Computed values

a free-standing (0001) film of 4 cation layers cut from hexagonal (P-3m1) La2O3 (indices referred to a 3.9 × 3.9 × 6.1 Å cell, in-plane lattice parameters optimized, as-cut areas used, clean surfaces) was studied in one-shot HSE06 on r2SCAN+rVV10 orbitals and geometries (remark: not checked against measurements), where its surface energy (mean of both faces) equals 0.6 J/m² and its energy relative to the bulk hexagonal (P-3m1) phase equals 267.8 meV per cation.
Within PBEsol on r2SCAN+rVV10 geometries, a freestanding (-111)-oriented monoclinic ZrO2 (P21/c) thin film with a thickness of 5 cation layers (6 H2O(ads) per side per cell, cell area 44 Å²) (remark: the same calculation in r2SCAN+rVV10 missed its lab check) is found to have a surface energy (mean of both faces, relative to the crystal and free H2O at 0 K) of -1.0 J/m² and an adsorption energy per H2O relative to the bare film (negative if favorable) of -0.946 eV.
a free-standing (010) film of 6 cation layers cut from polar orthorhombic (Pca21) Hf0.5Zr0.5O2 (polar axis c, Hf and Zr in alternate planes, with 1 HF taken up on each face per 27 Å² cell) was studied in PBEsol on r2SCAN+rVV10 geometries (remark: not checked against measurements), where its surface energy (mean of both faces, relative to the crystal and free HF at 0 K) equals 0.5 J/m², its excess energy over the bulk monoclinic (P21/c) polymorph and free HF molecules at 0 K equals 182.4 meV per cation, its energy of the parent bulk crystal relative to the bulk monoclinic (P21/c) phase equals 55.2 meV per cation and its adsorption energy per HF relative to the bare film (negative if favorable) equals -2.229 eV.
Measurements on Cu (Fm-3m) find a mean surface energy of 1.67 J/m². Cu(335) (space group Fm-3m) (miscut from (111), without reconstruction) was studied in RPBE on rescaled PBEsol geometries (remark: not checked against measurements), where its surface energy equals 1.2 J/m².